Si(100)-p(2×2) + 5.1 HF/nm², adsorbed on the bare buckled-dimer surface, removal of one surface atom as SiF2(g), 1.18 nm² cell; r²SCAN+rVV10 (remark: not checked against measurements; a rebuilt layer, which a real surface needn't reach; an upper bound); removal energy (at the easiest site found, with any ligands taken from the surface) 3.29 eV
initially unpassivated aluminum (110) surface with nitrogen adsorbed to an areal density of 17.8 atoms/nm², removal of one surface atom as Al(g), 0.90 nm² cell; RPBE//r²SCAN+rVV10 (remark: not checked against measurements; a rebuilt layer, which a real surface needn't reach; an upper bound); removal energy (at the easiest site found, with any ligands taken from the surface) 3.65 eV
initially clean Ge(100)-p(2×2) with buckled dimers after adsorption of 6.3 Br atoms per nm², removal of one surface atom as GeBr4(g), 1.28 nm² cell; rev-vdW-DF2//r²SCAN+rVV10 (remark: not checked against measurements; an upper bound); removal energy (at the easiest site found, with any ligands taken from the surface) 4.24 eV
pre-fluorinated monoclinic ZrO2(-111) (rearranged, F-bearing) that has lost 4.5 O/nm² and gained 2 F in place of each lost atom, removal of one surface atom as ZrF4(g), 1.33 nm² cell; HSE06//r²SCAN+rVV10 (remark: not checked against measurements; a rebuilt layer, which a real surface needn't reach; an upper bound); removal energy (at the easiest site found, with any ligands taken from the surface) 1.35 eV
initially bare amorphous InGaZnO4, after adsorbing 7.7 HCl per nm², removal of one surface atom as GaCl3(g), 1.16 nm² cell; HSE06//r²SCAN+rVV10 (remark: not checked against measurements; a rebuilt layer, which a real surface needn't reach; an upper bound; one patch of a glass that a learned potential made); removal energy (at the easiest site found, with any ligands taken from the surface) 3.27 eV
HF/AlN(10-10) (9.7 molecules nm⁻² adsorbed on the clean surface), removal of one surface atom as NH3(g), 0.93 nm² cell; RPBE//r²SCAN+rVV10 (remark: not checked against measurements; a rebuilt layer, which a real surface needn't reach; an upper bound); removal energy (at the easiest site found, with any ligands taken from the surface) 0.95 eV
initially bare Si0.5Ge0.5(100), with buckled dimers (p(2×2)), after adsorbing 1.6 Br per nm², removal of one surface atom as SiBr(g), 1.23 nm² cell; rev-vdW-DF2//r²SCAN+rVV10 (remark: not checked against measurements; an upper bound; one random arrangement of the alloy); removal energy (at the easiest site found, with any ligands taken from the surface) 4.52 eV
hydroxylated anatase TiO2(001) with 4.7 × 10¹⁴ terminal OH cm⁻² and 1.6 × 10¹⁴ adsorbed HCl cm⁻², removal of one surface atom as H2O(g), 1.28 nm² cell; RPBE//r²SCAN+rVV10 (remark: not checked against measurements; an upper bound); removal energy (at the easiest site found, with any ligands taken from the surface) 0.29 eV
initially unpassivated copper (111) surface with fluorine adsorbed to an areal density of 18.2 atoms/nm², removal of one surface atom as CuF(g), 0.66 nm² cell; r²SCAN+rVV10 (remark: not checked against measurements; a rebuilt layer, which a real surface needn't reach; an upper bound); removal energy (at the easiest site found, with any ligands taken from the surface) 3.72 eV
fluorinated (0001) surface of wurtzite ZnO (initial bridging F coverage 5.6 nm⁻²) at an adsorbed HF coverage of 5.5 nm⁻², removal of one surface atom as H2O(g), 1.08 nm² cell; rev-vdW-DF2//r²SCAN+rVV10 (remark: not checked against measurements; a rebuilt layer, which a real surface needn't reach; an upper bound; the polar slab has an unscreened field); removal energy (at the easiest site found, with any ligands taken from the surface) 2.21 eV
HCl-adsorbed a-Al2O3 (7.2 HCl/nm², initially bare surface), removal of one surface atom as H2O(g), 1.11 nm² cell; HSE06//r²SCAN+rVV10 (remark: not checked against measurements; a rebuilt layer, which a real surface needn't reach; an upper bound; one patch of a glass that a learned potential made); removal energy (at the easiest site found, with any ligands taken from the surface) 1.13 eV
initially clean MgO(100) with 2.8 nm⁻² of O replaced, each by 2 Cl, removal of one surface atom as MgCl2(g), 1.41 nm² cell; rev-vdW-DF2//r²SCAN+rVV10 (remark: not checked against measurements; a rebuilt layer, which a real surface needn't reach; an upper bound); removal energy (at the easiest site found, with any ligands taken from the surface) 2.18 eV
bare TiN(100) following hydrogen adsorption, 8.4 × 10¹⁴ cm⁻² H added, removal of one surface atom as NH3(g), 0.71 nm² cell; rev-vdW-DF2//r²SCAN+rVV10 (remark: not checked against measurements; a rebuilt layer, which a real surface needn't reach; an upper bound); removal energy (at the easiest site found, with any ligands taken from the surface) 1.38 eV
4H-SiC(0001), with one H on each top Si atom, after replacing 9.2 H per nm² by F, removal of one surface atom as SiF4(g), 0.98 nm² cell; RPBE//r²SCAN+rVV10 (remark: not checked against measurements; a rebuilt layer, which a real surface needn't reach; an upper bound; on the hexagonally stacked one of this polytype's two terraces); removal energy (at the easiest site found, with any ligands taken from the surface) 7.55 eV
bare InP(110) following hydrogen adsorption, 4.1 × 10¹⁴ cm⁻² H added, removal of one surface atom as PH3(g), 1.47 nm² cell; rev-vdW-DF2//r²SCAN+rVV10 (remark: not checked against measurements; an upper bound); removal energy (at the easiest site found, with any ligands taken from the surface) 0.99 eV
hydroxylated monoclinic HfO2(-111) with 2.3 terminal and 2.3 bridging OH per nm², after adsorption of 3.1 HCl per nm², removal of one surface atom as HfCl4(g), 1.31 nm² cell; HSE06//r²SCAN+rVV10 (remark: not checked against measurements; a rebuilt layer, which a real surface needn't reach; an upper bound); removal energy (at the easiest site found, with any ligands taken from the surface) 7.60 eV